Computed values

Ga3AlP2As2 (Amm2), Ge substituting for As (Ge_{As}), 1 out of 8
functional: DFT (r2SCAN)
calculated widest gap near the Fermi level: 1.188 eV
calculated gap between filled and empty levels: 0.000 eV

SnPtS2Se2 (Cm), nanosheet, 2L
functional: TASK
remark: doubtful
ionization potential: 5.28 eV